First-principles data

Q: What does optB88-vdW give for Ge7C (C2/m) (+2.25% biaxial strain in the (001) plane)?
A: The density of states within about 0.4 eV of the Fermi level is 0.135 states/eV per atom.

Q: What does MACE-MPA-0 (machine-learned potential) give for W3ReSe8 (P-6m2) (remark: doubtful: it includes the strain energy of another functional's geometry)?
A: The formation energy is -0.4 eV per atom.